Crystal  Symmetry  System  Method  E_vac − EF [eV]
orthorhombic Fe₆PdNi₅  Cmmm, orthorhombic  (010) facet, t_film = 15.9 Å  PBEsol  4.7
rhombohedral ScVO₃  R3̄, rhombohedral  (112̄0) facet, t_film = 10.3 Å  AM05  3.4